solid Hf2(C8H20N2Si)4 (C8H20N2Si has SMILES CC(C)[N-][Si](C)(C)[N-]C(C)C), hypothetical molecular crystal isostructural with its zirconium counterpart, space group P21/c, 4 formula units per primitive cell by rev-vdW-DF2 → density 1.593 g/cc, lattice repeat distance along the unique axis 46.375 angstrom
solid-phase Hf(C₁₄H₁₈)₂, crystalline molecular solid of C2221 symmetry, 8 formula units per primitive unit cell by rev-vdW-DF2 → density 1.672 g/cc, min(a, b, c) 17.036 angstrom, second-shortest cell length 18.554 angstrom, maximum cell length 27.697 angstrom
cubic Mo in Im3̄m, #229, randomly distributed substitutional Sb on Mo sites, concentration of 3.0 per 100 host sites by DFT-PBEsol → density 10.5 g/cc, (V − V_perfect)/V_perfect at equal number of lattice sites (uncertainty ≥ 0.5 pp) 0.8 %
solid Pt(C8H8NO)2 (C8H8NO has SMILES CC([O-])=Cc1ccccn1), hypothetical molecular crystal isostructural with its palladium counterpart, space group P21/c, 2 formula units per primitive cell by rev-vdW-DF2 → density 2.246 g/cc, lattice repeat distance along the unique axis 5.978 angstrom, frequency of the lowest optical mode at the Γ point 27 cm⁻¹
solid Dy(thd)3(bipy), molecular crystal, SG P1̄, 2 f.u./primitive cell by rev-vdW-DF2 → density 1.360 g/cc, frequency of the lowest optical mode at the Γ point 27 cm⁻¹
monoclinic (P21/c) Hf0.5Zr0.5O2 with Ca on 6.25% of the cation sites and Ta on 12.5% of the cation sites, stress-free, one quasi-random Hf13Zr13Ta4Ca2O64 cell by r2SCAN+rVV10 → density 8.013 g/cc, effective infrared-active mode frequency 342 cm⁻¹
tetragonal P42/nmc Hf₀.₅Zr₀.₅O₂ co-doped with La on 6.25% of cation sites and H on 3.12% of anion sites, fully relaxed, single Hf₁₅Zr₁₅La₂O₆₂H₂ SQS by r2SCAN+rVV10 → density 8.124 g/cc, effective infrared-active mode frequency 164 cm⁻¹
tetragonal polymorph of ZrO₂ (P42/nmc) with 6.25% of its cation sites taken by Sr and 12.5% by Ta, fully relaxed, single Zr₂₆Ta₄Sr₂O₆₄ SQS by r2SCAN+rVV10 (remark: the tetragonal cell is distorted, and is tetragonal only on average; the atoms moved further after the cell was relaxed, which leaves some stress) → density 6.451 g/cc, effective infrared-active mode frequency 234 cm⁻¹
cubic AlCo in Pm3̄m, #221, O atoms randomly occupying interstitial sites, defect-to-lattice-site ratio 6.1:100, initial spin moments aligned parallel by DFT-PBEsol (remark: the interstitials may not be on their most stable site; not fully relaxed) → density 6.16 g/cc, (V − V_perfect)/V_perfect at equal number of lattice sites (uncertainty ≥ 0.5 pp) 5.5 %
amorphous-phase La₂Si₂O₇, sampled over 5 simulation boxes of 110 atoms by r2SCAN+rVV10 (remark: a learned potential made the glass) → density 4.71 g/cm³
solid Ba2(C9H19N4)4 (C9H19N4 has SMILES CC(=CC(C)=NN(C)C)[N-]N(C)C), molecular crystal, SG P1̄, 1 f.u./primitive cell by rev-vdW-DF2 → density 1.443 g/cc, frequency of the lowest optical mode at the Γ point 21 cm⁻¹
cubic AlNb₃ in Pm3̄n, #223, randomly distributed substitutional Nb on Al sites, concentration 25% on the aluminum sublattice, 6.2 per 100 sites overall by DFT-PBEsol → density 7.68 g/cc, (V − V_perfect)/V_perfect at equal number of lattice sites (uncertainty ≥ 0.5 pp) 1.1 %
solid Nb(C9H18N)4 (C9H18N has SMILES CC(C)(C)C(=[N-])C(C)(C)C), molecular crystal, space group Pnna, 4 formula units per primitive cell by rev-vdW-DF2 → density 1.115 g/cc, min(a, b, c) 15.183 angstrom, second-shortest cell length 15.538 angstrom, maximum cell length 16.516 angstrom
polar orthorhombic (Pca21) Hf0.5Zr0.5O2 with Sc on 9.38% of the cation sites and P on 9.38% of the cation sites, stress-free, one quasi-random Hf13Zr13Sc3P3O64 cell by r2SCAN+rVV10 → density 7.372 g/cc, effective infrared-active mode frequency 299 cm⁻¹
solid Cr(C10H15N)(CO)3 (C10H15N has SMILES CC(c1ccccc1)N(C)C), crystalline molecular solid of P212121 symmetry, 4 formula units per primitive unit cell by rev-vdW-DF2 → density 1.458 g/cc, min(a, b, c) 10.582 angstrom, second-shortest cell length 10.786 angstrom, maximum cell length 11.384 angstrom, frequency of the lowest optical mode at the Γ point 28 cm⁻¹
amorphous Co35W65, melt-quenched, begun with parallel moments by DFT-PBEsol (remark: not fully relaxed; a learned potential made the glass) → density 16.8 g/cc
solid Fe(C8H13O3)3 (C8H13O3 has SMILES CC([O-])=CC(=O)OC(C)(C)C), molecular crystal, SG P21/c, 4 f.u./primitive cell by rev-vdW-DF2 → density 1.334 g/cc, lattice repeat distance along the unique axis 15.914 angstrom
solid Re(C9H18N)O3 (C9H18N has SMILES CC1(C)CCCC(C)(C)[N-]1), molecular crystal in the Pnma structure, primitive cell containing 4 formula units by rev-vdW-DF2 → density 2.264 g/cc, min(a, b, c) 8.230 angstrom, second-shortest cell length 10.218 angstrom, maximum cell length 13.066 angstrom, frequency of the lowest optical mode at the Γ point 14 cm⁻¹
polar orthorhombic (Pca21) HfO2 with V on 12.5% of the cation sites and N on 6.25% of the anion sites, stress-free, one quasi-random Hf28V4O60N4 cell by r2SCAN+rVV10 → density 9.707 g/cc, effective infrared-active mode frequency 290 cm⁻¹
monoclinic P21/c phase of Hf₀.₅Zr₀.₅O₂ with 3.12% uncompensated vacancies on the O sublattice, in-plane lattice fixed to the polar phase's (001) plane at -2% biaxial strain, most stable orientation of this phase, one Hf₁₆Zr₁₆O₆₂ special quasirandom structure by r2SCAN+rVV10 → density 8.221 g/cc, effective infrared-active mode frequency 369 cm⁻¹
amorphous Ni36Al24N40, melt-quenched, begun with parallel moments by DFT-PBEsol (remark: some light atoms bonded to each other; its elements have begun to separate, so it may depend on the cell's size; not fully relaxed; a learned potential made the glass) → density 5.03 g/cc
solid Sm(C2H12B2N)3(thf) (C2H12B2N has SMILES [BH3-][N+]([BH3-])(C)C), molecular crystal, space group Pca21, 8 formula units per primitive cell by rev-vdW-DF2 → density 1.297 g/cc, min(a, b, c) 10.259 angstrom, second-shortest cell length 20.337 angstrom, maximum cell length 21.493 angstrom
polar orthorhombic (Pca21) ZrO₂ with N on 3.12% of the anion sites and Cl on 3.12% of the anion sites, σ = 0, Zr₃₂O₆₀N₂Cl₂ supercell by r2SCAN+rVV10 → density 5.974 g/cc, effective infrared-active mode frequency 299 cm⁻¹
cubic Ir in Fm3̄m, #225, randomly distributed substitutional Ti on Ir sites, concentration of 2.9 per 100 host sites by DFT-PBEsol → density 22.1 g/cc, (V − V_perfect)/V_perfect at equal number of lattice sites (uncertainty ≥ 0.5 pp) 0.1 %